When Si substituting for Al at the coincidence interface of Al$_3$Sc(111) with N-terminated TiN(111) (interfacial solute density of one atom per 0.87 nm², 1:4 surface cells in coincidence at 0°, TiN side strained by -3.4% and -3.4%) is calculated with RPBE (remark: the same calculation in r2SCAN missed its lab check; an idealized interface, with no sites tried inside the TiN; the conductor would break within itself first), the Rice-Wang change in the work of separation per solute atom (negative if embrittling) (solute on the Al3Sc fracture surface) is -0.36 eV.

We ran RPBE on Ti at the coincidence interface of Ru(0001) with Ti-terminated TiN(111) (interfacial solute density of one atom per 1.01 nm², 16:13 surface cells in coincidence at 13.9°, TiN side strained by 0.3% and 0.3%) (remark: the same calculation in r2SCAN missed its lab check; an idealized interface, with no sites tried inside the TiN; the conductor would break within itself first) and found that its Rice-Wang change in the work of separation per solute atom (negative if embrittling) (solute on the Ru fracture surface) is -0.35 eV.

When Ti at the coincidence-lattice interface between Cu(111) and Si-terminated 3C-SiC(111) (interfacial solute density of one atom per 0.72 nm², 13:9 surface cells in coincidence at 13.9°, SiC side strained by -1.4% and -1.4%) is calculated with RPBE (remark: the same calculation in r2SCAN missed its lab check; an idealized interface, with no sites tried inside the SiC; the conductor would break within itself first; includes a transfer of charge that parted faces wouldn't have), the Rice-Wang change in the work of separation per solute atom (negative if embrittling) (solute on the SiC fracture surface) is 0.56 eV.

We ran GGA-PBEsol on P-for-Al substitution at the Σ5 (310)[001] symmetric tilt grain boundary in RhAl of CsCl type (1 solute atom per 0.84 nm²) (remark: not checked against measurements) and found that its Rice-Wang change in the work of separation per solute atom (negative if embrittling) (solute at its most stable site on either fracture surface) is -1.19 eV.

When interstitial B at the (103)[010] symmetric tilt grain boundary in C11b MoSi2 (one solute atom per 0.99 nm²) is calculated with r²SCAN (remark: not checked against measurements), the Rice-Wang change in the work of separation per solute atom (negative if embrittling) (solute at its most stable site on either fracture surface) is -1.68 eV, the change in the work of separation per area (solute at its most stable site on either fracture surface) is -0.27 J/m² and the free-surface segregation energy from an interstitial site in bulk MoSi2 (negative if bound) (solute at its most stable site on either fracture surface) is -2.58 eV.

When Ni impurity at the Σ5 (210)[001] symmetric tilt grain boundary in face-centered cubic Ag (1 solute atom per 0.75 nm²) is calculated with r²SCAN (remark: only its sign was checked against measurements), the Rice-Wang change in the work of separation per solute atom (negative if embrittling) (solute left where the cleavage finds it) is 0.65 eV and the change in the work of separation per area (solute left where the cleavage finds it) is 0.14 J/m².

When Ti impurity at the Σ5 (310)[001] symmetric tilt grain boundary in face-centered cubic Cu (1 solute atom per 0.81 nm²) is calculated with GGA-PBEsol (remark: only its sign in r2SCAN was checked against measurements), the Rice-Wang change in the work of separation per solute atom (negative if embrittling) (solute left where the cleavage finds it) is 1.22 eV.

We ran RPBE on tantalum substituted for copper at the (101)[010] symmetrical tilt grain boundary in theta-CuAl$_2$ (1 solute atom per 0.92 nm²) (remark: not checked against measurements; a lower structure of the clean boundary exists) and found that its Rice-Wang change in the work of separation per solute atom (negative if embrittling) (solute at its most stable site on either fracture surface) is -0.12 eV.